Computed values

We ran PBEsol on HSE06 geometries on vanadium incorporated on the silicon sublattice in quartz (silica) (P3₂21, trigonal) (charge 0, spin 1/2, about C2 symmetry, nucleus: V with 4 O at 1.76 to 1.77 Å, part of the defect and with the most spin) (remark: transition-metal guests' couplings missed their lab check; the orbital term is left out, and may be large) and found that its axial ⁵¹V hyperfine coupling b (A∥ = a + 2b) is -86.0 MHz.